Simulation summary

compound & space group & theory & result \\
\hline
intermetallic MgNi$_{4}$Zn$_{3}$ & I4/mmm & r2SCAN meta-GGA & bulk modulus 150 GPa \\
yttrium chromium germanide (Y$_{6}$CrGe) & Pmmn & r2SCAN meta-GGA & density 4.68 g/cm³; energy above competing phases 85 meV/atom; cohesive energy 4.23 eV/atom; states at Fermi level 0.77 per eV per atom \\
Ge2TaSe4 & P-3m1 & r2SCAN+rVV10 & volume 22.9 Å³ per atom \\
bismuth copper indium selenide (BiCuInSe$_{4}$) & R-3m & r2SCAN+rVV10 & computed band gap 0.00 eV \\